DFT results

Within r2SCAN, Na2TiOS2 (P21/c) (at 300 K) is found to have a phononic part of the thermal conductivity for heat flow along the crystallographic a axis of 1.7 W/(m K), a b-direction phonon thermal conductivity k$_{ph}$ of 1.7 W/(m K) and a phonon thermal conductivity parallel to c of 3.5 W/(m K). double perovskite O$_6$RuSr$_2$Tm (calculated at 600 K) was studied in r2SCAN, where its lattice thermal conductivity equals 1.9 W/(m K), its κ$_{lat}$ without phonon-isotope scattering equals 1.9 W/(m K), its phonon thermal conductivity for a grain size of 100 nm equals 1.7 W/(m K), its lattice thermal diffusivity equals 0.64 mm²/s, its heat capacity at constant volume (C$_v$) equals 2.91 MJ/(m³ K) and its C$_v$-weighted anharmonic phonon linewidth as % of frequency equals 6.0. hexagonal BaBiNa (P$\bar{6}$2m, #189) (calculated at 600 K) was studied in r²SCAN+rVV10, where its lattice thermal conductivity equals 0.93 W/(m K), its κ$_{lat}$ without phonon-isotope scattering equals 0.93 W/(m K), its phonon thermal conductivity for a grain size of 100 nm equals 0.77 W/(m K), its lattice thermal diffusivity equals 0.82 mm²/s, its heat capacity at constant volume (C$_v$) equals 1.13 MJ/(m³ K) and its C$_v$-weighted anharmonic phonon linewidth as % of frequency equals 3.7. triclinic Ca$_2$Co$_3$O$_8$ (P$\bar{1}$, #2) (calculated at 300 K) was studied in r²SCAN+U, where its lattice thermal conductivity equals 18 W/(m K), its κ$_{lat}$ without phonon-isotope scattering equals 18 W/(m K), its phonon thermal conductivity for a grain size of 100 nm equals 10 W/(m K), its lattice thermal diffusivity equals 6.5 mm²/s, its heat capacity at constant volume (C$_v$) equals 2.69 MJ/(m³ K) and its C$_v$-weighted anharmonic phonon linewidth as % of frequency equals 0.74.